Calculated properties

| crystal | case | method | remark | result |
|---|---|---|---|---|
| the reaction Ni(tmeda)Cl2* → NiCl2* + tmeda* on Al-terminated NiAl(100) | tmeda: tetramethylethylenediamine | harmonic transition-state theory on optB88-vdW//rev-vdW-DF2 | the same calculation in rev-vdW-DF2 missed its lab check on barriers; the barrier may be far too high, as the path may not begin at the reactant's lowest pose; it probably has a faster way to split; only an estimate, as no saddle converged | base-10 logarithm of the forward reaction rate constant in s⁻¹ at 200 °C 3.4; base-10 logarithm of the forward reaction rate constant in s⁻¹ at 300 °C 5.3; base-10 logarithm of the forward reaction rate constant in s⁻¹ at 400 °C 6.7; log10 of the site-normalized backward rate constant in s⁻¹ at unit coverages, 300 °C 5.7; common logarithm of the reaction probability per molecule striking the surface from the gas at 300 °C 0.0 |
| surface reaction N2H4(ads) → NH2NH(ads) + H(ads) on Ir(111) precovered with 1.2 ethylcyclopentadienyl groups per nm² | A = 1.61 nm² | harmonic transition-state theory on optB88-vdW//rev-vdW-DF2 | the same calculation in rev-vdW-DF2 missed its lab check on clean surfaces' barriers | base-10 logarithm of the forward reaction rate constant in s⁻¹ at 200 °C 5.3; base-10 logarithm of the forward reaction rate constant in s⁻¹ at 300 °C 6.5; base-10 logarithm of the forward reaction rate constant in s⁻¹ at 400 °C 7.2; log10 of the site-normalized backward rate constant in s⁻¹ at unit coverages, 300 °C 6.5 |
| HCOOH(ads) → HCOO(ads) + H(ads) on Rh(111) with 1.3 nm⁻² of preadsorbed hexafluoroacetylacetonate | 1.57 nm² cell, hfac: hexafluoroacetylacetonate | harmonic transition-state theory on optB88-vdW//rev-vdW-DF2 | the same calculation in rev-vdW-DF2 missed its lab check on clean surfaces' barriers | base-10 logarithm of the forward reaction rate constant in s⁻¹ at 200 °C 9.5; base-10 logarithm of the forward reaction rate constant in s⁻¹ at 300 °C 10.1; base-10 logarithm of the forward reaction rate constant in s⁻¹ at 400 °C 10.6; log10 of the site-normalized backward rate constant in s⁻¹ at unit coverages, 300 °C 5.0 |
| adsorbed Al(C2H5)3Cl → adsorbed Al(C2H5)3 + adsorbed Cl on θ-CuAl2(101) with Al/Cu termination | - | harmonic transition-state theory on r2SCAN+rVV10//rev-vdW-DF2 | the same calculation in rev-vdW-DF2 missed its lab check on barriers; only an estimate, as no saddle converged | base-10 logarithm of the forward reaction rate constant in s⁻¹ at 200 °C 9.5; base-10 logarithm of the forward reaction rate constant in s⁻¹ at 300 °C 10.0; base-10 logarithm of the forward reaction rate constant in s⁻¹ at 400 °C 10.4; log10 of the site-normalized backward rate constant in s⁻¹ at unit coverages, 300 °C 5.3 |